1. NF₃ (trifluoramine) [R3c, #161]: r2SCAN+rVV10 calculated band-gap energy 7.2 eV
2. KLiBa₂Ir₂O₉ [P6₃/mmc, #194]: hybrid DFT (HSE06) calculated band-gap energy 2.2 eV
3. perfluoromethane phase II: hybrid DFT (HSE06) calculated band-gap energy 11.8 eV
4. Na₂ZnNb₄O₈ [R3̄m, #166]: hybrid DFT (HSE06) calculated band-gap energy 1.7 eV
5. BiInO3 [Pnma]: HSEsol calculated band-gap energy 3.7 eV
6. ScRu₂Al [Fm3̄m, #225]: DFT (r2SCAN) calculated band-gap energy 0.0 eV
7. CaZn₃O₄ [Pmn2₁, #31]: hybrid DFT (HSE06) calculated band-gap energy 3.0 eV
8. B3 magnesium selenide: DD-r2SCANH with spin-orbit coupling calculated band-gap energy 4.5 eV [lab value: band gap 4.05 eV (zinc blende, 300 K)]
9. KTmO₂ [P6₃/mmc, #194]: DD-RSH-CAM (remark: 4f levels left out) calculated band-gap energy 7.3 eV
10. Mg2AsI3Br4 [P-3]: hybrid DFT (HSE06) calculated band-gap energy 3.3 eV
11. Cs₂HgPdF₆ [Fm3̄m, #225]: hybrid DFT (HSE06) calculated band-gap energy 2.5 eV
12. CaGa₆As₆ [R3̄m, #166]: DFT (r2SCAN) calculated band-gap energy 0.2 eV
13. CaCl₂O₂ [P3̄m1, #164]: hybrid DFT (HSE06) calculated band-gap energy 3.5 eV
14. La₂Sc₂Sb₃Te [R3̄m, #166]: DFT (r2SCAN) calculated band-gap energy 0.0 eV
15. Sr₂Pb [Pnma, #62]: hybrid DFT (HSE06) calculated band-gap energy 0.2 eV
16. HfTi₂O₆ [P4₂/mnm, #136]: hybrid DFT (HSE06) calculated band-gap energy 3.7 eV